Calculated properties

## Mg2Fe3Ga in R-3m
BLYP results
magnetic moment: 1.0 μB/atom

## Ni3Pd2Al in C2/m
PBEsol results
lowest optical phonon at the zone centre (negative if imaginary): 110.6 cm⁻¹

## CaPb3 in Pm-3m, -3% biaxial strain in the (001) plane
r²SCAN results
energy relative to the unstrained cell: 8.570 meV/atom
mean in-plane stress, positive in tension: -1.594 GPa

## Bi2Se3O10 in C2/c
PBEsol results
calculated smallest direct gap: 3.349 eV